DFT results

MACE-MPA-0 (machine-learned potential) run on Hf4Zr3Sn in Pmm2, no. 25 (remark: without LO-TO splitting) finished: highest optical phonon frequency at Γ = 127 cm-1
rev-vdW-DF2 run on PbZrO3 in P4mm, no. 99, in the unit cell of PbTiO3 (remark: without LO-TO splitting) finished: highest optical phonon frequency at Γ = 723 cm-1
MACE-MPA-0 (machine-learned potential) run on BiP4TaO10 in Pc, no. 7 (remark: without LO-TO splitting) finished: highest optical phonon frequency at Γ = 919 cm-1
PET-OMat-S (machine-learned potential) run on Pd3Nb2Te8 in Pbam, no. 55 (remark: without LO-TO splitting) finished: highest optical phonon frequency at Γ = 234 cm-1